Computed values

* MoPtSe<sub>2</sub>Te<sub>2</sub> in P3m1: DFT (LDA) (remark: doubtful: it includes the strain energy of another functional's geometry) formation energy from the elements -0.23 eV atom⁻¹
* Ba4Bi3 in I-43d: DFT-PBEsol formation energy from the elements -0.97 eV atom⁻¹
* BeHg3Zn2Te6 in Cm: DFT-PBEsol formation energy from the elements -0.23 eV atom⁻¹
* aluminum tantalate (AlTaO<sub>4</sub>) in Pbcn: DFT-PBE formation energy from the elements -2.93 eV atom⁻¹
* AlBNP in P-6m2: revPBE+D3(BJ) formation energy from the elements -0.41 eV atom⁻¹
* AlB<sub>3</sub>N<sub>4</sub> in Pmm2: DFT (LDA) (remark: doubtful: it includes the strain energy of another functional's geometry) formation energy from the elements -1.13 eV atom⁻¹
* AgSe<sub>3</sub> in Im-3m: SCAN (remark: doubtful: it includes the strain energy of another functional's geometry) formation energy from the elements 0.05 eV atom⁻¹
* cadmium metastannate (CdSnO<sub>3</sub>) in R32: PBE+D3 (remark: doubtful: it includes the strain energy of another functional's geometry) formation energy from the elements -1.36 eV atom⁻¹
* W2GeSi3 in Pm: DFT (r2SCAN) formation energy from the elements -0.18 eV atom⁻¹
* Cs<sub>4</sub>TlNbBr<sub>12</sub> in R-3m: DFT-PBE formation energy from the elements -1.35 eV atom⁻¹
* Ba<sub>2</sub>YTaF<sub>12</sub> in C222: BLYP (remark: doubtful: it includes the strain energy of another functional's geometry) formation energy from the elements -3.84 eV atom⁻¹
* LaPdCu<sub>4</sub> in R3m: RPBE (remark: doubtful: it includes the strain energy of another functional's geometry) formation energy from the elements -0.22 eV atom⁻¹